Simulation summary

[ωB97X-D3(BJ)] gas-phase ligand exchange Pt(CH3)3Cp + BH3 → PtH(CH3)2Cp + BH2CH3: reaction entropy at 298 K and 1 bar = 17.9 J/(mol K), zero-point contribution to the reaction enthalpy = 3.4 kJ/mol
[PBEsol ΔSCF on r²SCAN+rVV10 geometries] Al₂O₃(0001) (α phase, clean surface), surface Al atom (bonded to 3 O, and to N of the adsorbate; 0.5 Å above the adsorbate-free surface's top heavy atom) beside the adsorbed product of the step Hf(NEtMe)4 → Hf(NEtMe)3* + NEtMe*, surface coverage 0.73 nm⁻² (remark: its lab check passed, but had no case like this; its calibration, in a metal, may not carry over; the product may have lower forms): core-level Al 2p3/2 binding energy (from the vacuum level of the adsorbate-free surface, calibrated to one measured line) = 77.02 eV
[optB88-vdW//rev-vdW-DF2] Co(0001) with adsorbed CH₂CCH₂ (remark: the same calculation in rev-vdW-DF2 missed its lab check; the program warned about an electronic state): adsorption energy (negative if bound) = -1.66 eV, formation energy (against CH4(g) and H2(g)) = 2.98 eV
[PBE0-D3(BJ)//ωB97X-D3(BJ)] product complex of the gas-phase protolysis Ni(CH2CHCH2)Cp + HCOOH → Ni(HCOO)Cp + CH3CHCH2, spin multiplicity 1 (remark: not checked against measurements): enthalpy at 298 K relative to the separated reactants = -53.1 kJ/mol
[LAK on r²SCAN geometries] amorphous In-Ga-Zn oxide (In:Ga:Zn = 4:1:1), O atom (neighbours Zn at 1.93 Å (which has 4 O), In at 2.11 Å (5 O), In at 2.14 Å (5 O); H at 2.25 Å; 2.25 Å from the defect) at interstitial H (charge 0; as H on metal; nearest metals Zn at 1.7 Å, In at 2.5 Å, In at 2.7 Å, Zn at 2.9 Å and In at 3.1 Å) (remark: a learned potential made the glass; the structure isn't a minimum in HSE06; this form is never the stable one in HSE06): isotropic ¹⁷O hyperfine coupling = -59.0 MHz, principal ¹⁷O hyperfine value (smallest in size) = -29.0 MHz, principal ¹⁷O hyperfine value (middle in size) = -30.0 MHz, principal ¹⁷O hyperfine value (largest in size) = -120 MHz
[HSE06 on r²SCAN geometries] Ga₂O₃ in the amorphous state, O atom (bonded to 3 Ga; 2.90 Å from the defect) at an O vacancy holding one H (charge +1; as H on metal; the missing O was bonded to 3 Ga; nearest metals Ga at 1.7 Å, Ga at 1.9 Å, Ga at 2.1 Å, Ga at 3.3 Å and Ga at 3.4 Å) (remark: such values missed their lab check; a learned potential made the glass): quadrupole coupling C_Q of ¹⁷O = 6.06 MHz
[r²SCAN+rVV10] rutile TiO2 with 4 Si for Ti in 8 formula units, one quasi-random cell, stress-free, space group Cm (remark: not checked against measurements): effective coordination number of Si = 5.8, largest displacement of Si from its ideal site = 0.13 Å, largest displacement of O from its ideal site = 0.20 Å
[rev-vdW-DF2//r²SCAN+rVV10] bare (110) face of tungsten, reaction SiH(NMe2)3 → SiH(NMe2)2* + NMe2* (SiH(NMe2)3 = tris(dimethylamino)silane) at a full inhibitor layer of butanethiol (bound by BuSH → C4H9* + S* + ½ H2; 2.7 per nm²), 1.48 nm² surface unit cell (remark: not checked against measurements; an unconfirmed saddle; the inhibitors move aside, over an unknown barrier): transition-state energy (relative to the separated reactants) = 1.61 eV, activation barrier (from the adsorbed state) = 2.41 eV, shift of the transition-state energy by the inhibitor (inhibited less uninhibited surface, each at its best site) = 3.34 eV